According to r2SCAN+rVV10, BaSSnTe (#99) has a magnetic moment per atom of 0.0 μB/atom. According to r2SCAN meta-GGA, RbAgSe (P4/nmm) has a magnetic moment per atom of 0.0 μB/atom.